Calculated properties

Task: estimate the r2SCAN meta-GGA result for monoclinic Sc<sub>2</sub>Pd<sub>2</sub>GaAl<sub>3</sub> [Cm].
Answer: plasma frequency 3.89 eV, rms Fermi velocity 4.88 ×10⁵ m/s, resistivity times mean free path 17.2 ×10⁻¹⁶ Ω m², lowest plasma frequency 3.04 eV, highest plasma frequency 4.58 eV and resistivity times mean free path along best axis 12.6 ×10⁻¹⁶ Ω m²

Q: What does r2SCAN meta-GGA give for orthorhombic CuCoIrS<sub>4</sub> [Imma] (remark: metallic, and in good metals electrons carry most of the heat)?
A: The bulk over shear modulus is 2.85, the longitudinal sound speed is 5.28 km/s, the transverse sound speed is 2.58 km/s, the mean sound speed is 2.90 km/s, the Debye temperature is 342 K and the minimum lattice thermal conductivity is 0.91 W/(m K).

Q: What does r2SCAN+U give for trigonal Cs<sub>2</sub>NiPuO<sub>6</sub> [P-3m1]?
A: The formation energy is -1.79 eV/atom.

Task: estimate the r2SCAN meta-GGA result for Zn2TiO4 [C2].
Answer: mean Bader basin volume (Zn) 9.7 Å³, mean Bader basin volume (Ti) 6.8 Å³ and mean Bader basin volume (O) 12.3 Å³

Task: estimate the r2SCAN meta-GGA result for trigonal Hf<sub>2</sub>Ni<sub>3</sub>CuIn<sub>2</sub> [P3m1].
Answer: formation energy -0.36 eV/atom

Task: estimate the r2SCAN+U result for cubic Cu<sub>6</sub>FeO<sub>8</sub> [Fm-3m].
Answer: interband ε2 (0.5 eV) 5.8, interband ε2 (0.75 eV) 6.7, interband ε2 (1 eV) 7.6, interband ε2 (1.25 eV) 5.7, interband ε2 (1.5 eV) 3.0 and interband ε2 (2 eV) 3.1

Task: estimate the r2SCAN+U result for tetragonal NiPdUO<sub>6</sub> [P4<sub>2</sub>nm].
Answer: energy above hull 20 meV/atom and density 7.83 g/cm³

Task: estimate the r2SCAN meta-GGA result for rhombohedral Rb<sub>2</sub>PdTe<sub>3</sub>O<sub>12</sub> [R-3m].
Answer: energy above hull 0.0 meV/atom, cohesive energy 3.78 eV/atom, density 5.48 g/cm³ and formation energy with spin-orbit coupling -1.184 eV/atom